Computed values

INdO (space group P4/nmm, No. 129) by r2SCAN-L => density of states within about 0.2 eV of the Fermi energy 1.404 states/eV per atom, near-EF spin polarization 100 %, max. atomic spin moment ms 2.822 μ_B
La3LuMg4 (space group P4/mmm, No. 123) by PBEsol => density of states within about 0.2 eV of the Fermi energy 0.976 states/eV per atom
La4PtSe3 (space group Cmmm), +1% uniaxial strain along [010] by SCAN => density of states within about 0.2 eV of the Fermi energy 0.662 states/eV per atom
Au2BCoMg (space group P4/mmm, No. 123) by PBEsol+SOC => density of states within about 0.2 eV of the Fermi energy 0.564 states/eV per atom, max. atomic spin moment ms 1.009 μ_B, maximum magnitude of the site-projected orbital moment 0.114 μ_B
Hg2MgTe3 (space group P-3m1, No. 164) by HSE06 => density of states within about 0.2 eV of the Fermi energy 0.421 states/eV per atom
Co2NiSi3Ti3 (space group Amm2, No. 38) by PBEsol => density of states within about 0.2 eV of the Fermi energy 0.759 states/eV per atom
Co2MnNi2Pt5 (space group P2/m, No. 10) by PBEsol+SOC => density of states within about 0.2 eV of the Fermi energy 1.123 states/eV per atom, max. atomic spin moment ms 3.412 μ_B, maximum magnitude of the site-projected orbital moment 0.081 μ_B
CSc6 (space group P-31m, No. 162) by SOGGA => density of states within about 0.2 eV of the Fermi energy 1.678 states/eV per atom